Calculated properties

formula, space group, system, method, remark, result
TiCrH, Amm2, "(010) slab, 4.8-Å-thick slab", PBE, doubtful, work function 3.9 eV
Ag2F, P-3m1, "(11-20) slab, 4.3-Å-thick slab", PBE+D4, -, density of states within about 0.2 eV of the Fermi level 0.247 states/eV per atom
CuAg3O2, R-3m, -, optB88-vdW, -, formation energy -0.3 eV/atom
InGaO3, R3c, "Al substituting for Ga, substitution level 1/8", PBEsol, -, lattice constant a 5.253 Å; lattice constant c 13.76 Å; mean distance from the doped site to its 6 nearest neighbours 1.959 Å; change in volume per atom -0.872 %
La2Ni2In, P4/mbm, "(100) surface, 7.5 Å film", PBEsol, -, mean distance to the nearest neighbour 2.574 Å; distance between the film's outermost nuclei 6.474 Å; shortest distance between two atoms 2.427 Å
PtCrSb2, -, "(10-10) film, about 7 Å thick, with As for the outermost Sb", PBEsol, -, magnetic moment 0.8 μB/atom
MoFeAl, I4mm, -, EAM (force field), -, elastic constant C44 64.11 GPa; Poisson's ratio (Hill average) 0.343; longitudinal speed of sound in a polycrystal 4.727 km/s; transverse speed of sound in a polycrystal 2.313 km/s; elastic Debye temperature 317.9 K
Fe5CoNi4, P2/m, -, MEAM (force field), -, lowest optical phonon at the zone centre (negative if imaginary) -43.10 cm⁻¹
NbMoCN, P3m1, "Sb substituting for Mo, x_Sb = 25%", WC, -, density of states within about 0.4 eV of the Fermi level 0.438 states/eV per atom
Cd2P3I, C2/c, "(001) slab, 7.4-Å-thick slab", PBEsol, -, mean distance to the nearest neighbour 2.459 Å; distance between the film's outermost nuclei 5.998 Å; shortest distance between two atoms 2.187 Å
Si4GeC3, P-43m, "neutral Si-on-Ge antisite, 32-atom cell", PBE, -, mean outward shift of the defect site's first shell of neighbours -0.024 Å; largest shift of a host atom 0.024 Å
Ti3MoSi4, Pmmm, "ε_biaxial = -1.5%, strain plane (010) in the ordered-cell basis", PBEsol, -, lattice constant a 3.440 Å; lattice constant b 4.390 Å; lattice constant c 7.399 Å
AlCl3, -, "neutral Al vacancy in a sheet, supercell size: 32 atoms, chemical potential limit: Al-rich", LDA, -, formation energy 8.8 eV
InVC2, P63mc, -, PBEsol, -, elastic constant C33 228.8 GPa; elastic constant C44 34.82 GPa; hole mass (harmonic mean over directions) 0.703 m_e
Ta2MoCN2, Amm2, -, SevenNet-l3i5 (machine-learned potential), -, lowest optical phonon at the zone centre (negative if imaginary) 28.28 cm⁻¹
B2NP, P3m1, "(11-20) slab, 8.7-Å-thick slab", HSE06, -, theoretical smallest direct gap 1.809 eV
ordered Ta0.5Nb0.5C, P4/mmm, "Ti substituting for Nb, substitution level 1/8", r2SCAN, -, density of states within about 0.4 eV of the Fermi level 0.332 states/eV per atom
HfO2, P42/nmc, "N substituting for O, 1 in 16", r2SCAN, doubtful, largest spin moment on one atom 0.497 μB
Al2CS, R3m, "(11-20) slab, 5.2-Å-thick slab", PBEsol, doubtful: the gap is so narrow that the bands may be crossed or inverted, theoretical smallest direct gap 0.016 eV
diamond (C), -, "(111) slab, 6.2 Å layer with hydrogen surface passivation", PBEsol, -, electron affinity 0.9 eV
Ga2AlPAs2, I-4m2, -, PBEsol, -, hole mass (harmonic mean over directions) 0.172 m_e; shear modulus (Hill average) 44.60 GPa; Young's modulus (Hill average) 111.7 GPa; elastic constant C11 143.1 GPa; elastic constant C12 27.62 GPa
ordered Si0.5Sn0.5, Imm2, "(100) slab, 4.2 Å layer with hydrogen surface passivation", revPBE+D3(BJ), -, ionization potential 4.8 eV
Co2B, I4/mcm, "(101) slab, 8.1-Å-thick slab", LDA, -, density of states within about 0.2 eV of the Fermi level 1.276 states/eV per atom; spin polarisation near the Fermi level -58.39 %; largest spin moment on one atom 1.159 μB
VWO5, Pm, -, optB88-vdW, -, density of states within about 0.4 eV of the Fermi level 0.300 states/eV per atom; spin polarisation near the Fermi level 56.20 %; largest spin moment on one atom 0.718 μB